{"compound": "a Si dangling bond (backed by three C) with added SH near the interface of SiO2 on the polar faces of 4H-SiC", "system": "0.8 Å into the 4H-SiC from interface 1, the Si face, (0001), of 4H-SiC against SiO2", "method": "r²SCAN", "remark": "one site in one model; one charge is only metastable; a lower structure may be missing; the passivant also bonds to other atoms; the same calculation in HSE06 missed its lab check", "+1/0 CTL referenced to the 4H-SiC VBM [eV]": -0.11}